Calculated properties

Cu2SiTe3 (C222_1, orthorhombic) by HSE06 with spin-orbit coupling -> theoretical E_gap 0.8 eV
Nd3B2N4 (Immm, orthorhombic) by PBE (remark: 4f levels left out) -> theoretical E_gap 0.0 eV
osmium ditelluride (Pa-3, cubic) by r2SCAN+rVV10 -> theoretical E_gap 0.0 eV
BeAlCrO4 (Pnma, orthorhombic) by r2SCAN+U -> theoretical E_gap 3.9 eV
CsMgScSe3 (Cmcm, orthorhombic) by r2SCAN+rVV10 -> theoretical E_gap 2.1 eV
lutetium oxyfluoride (R-3m, rhombohedral) by HSE06 -> theoretical E_gap 6.9 eV
LiMnPdGe (F-43m, cubic) by PBE -> theoretical E_gap 0.0 eV
Cs2NbOBr5 (Cmcm, orthorhombic) by r2SCAN -> theoretical E_gap 1.6 eV
CsNaBiSb (P2_12_12_1, orthorhombic) by HSE06 -> theoretical E_gap 0.4 eV
Mn2Ni3P3 (I4/mmm) by r2SCAN -> theoretical E_gap 0.0 eV
Tl2InBr3 (Cmcm, orthorhombic) by DD-RSH-CAM with spin-orbit coupling -> theoretical E_gap 2.4 eV
PtBrCl (Cm, monoclinic) by HSE06 -> theoretical E_gap 2.0 eV